With PBE, we obtain for CaHF₃ (Pna2₁) a net moment of 0.0 μB per atom. With r2SCAN+rVV10, we obtain for potassium pentafluoroaluminate (K₂AlF₅) (P4/mmm) a net moment of 0.0 μB per atom. Calculations on KScBr₄ (P1̄) with r2SCAN yield a net moment of 0.0 μB per atom. In the lab, LiFeTiO4 (spinel, Fd-3m) shows a saturation moment per atom of 0.011 μB (not the sample quenched from 1000 C). With r2SCAN+U, we obtain for LiFeTiO₄ (Imma) a net moment of 0.0 μB per atom. Calculations on Si₇Sb (I4̄2m) with PBE yield a net moment of 0.0 μB per atom. With HSE06, we obtain for SrCd3O4 (Pm-3m) a net moment of 0.0 μB per atom. Calculations on TlBaI3 (Cmcm) with r2SCAN+rVV10 yield a net moment of 0.0 μB per atom. With r2SCAN, we obtain for RbK2VO4 (Ccc2) a net moment of 0.0 μB per atom.